## bare TiN(100), reaction [C2H6N]* + Mo(cht)(CO)3 → [C2H6N]Mo(cht)(CO)2* + CO (Mo(cht)(CO)3 = tricarbonyl(cycloheptatriene)molybdenum) at a full inhibitor layer of bis(dimethylamino)dimethylsilane (bound by SiMe2(NMe2)2 → SiC4H12N* + C2H6N*; 1.1 per nm²), less one molecule per cell,, 1.78 nm² cell
r²SCAN+rVV10 results
remark: a spectator ligand has slipped on or left its metal; an unconfirmed saddle; other bonds change too
reacting Mo-N distance at the transition state: 2.17 Å
reacting Mo-C distance at the transition state: 2.81 Å

## amorphous HfO2 with 6.7 OH per nm², reaction O-H* + HfCl4 → O-HfCl3* + HCl at a full inhibitor layer of CF3C2H4SH (bound by CF3C2H4SH + OH* → C3H4SF3* + H2O; 3.3 per nm²), 1.19 nm² cell, gas at 10 Pa
transition-state theory on r²SCAN+rVV10 results
remark: not checked against measurements; one patch of a glass that a learned potential made; the separated products may be too high; with estimated vibrations
E_a for desorption of the gaseous product (Arrhenius, 250 °C): 0.30 eV
log10 of the pre-exponential factor for product desorption in s⁻¹ at 250 °C: 14.2
log10(k_des/s⁻¹) of the gaseous product at 250 °C: 11.3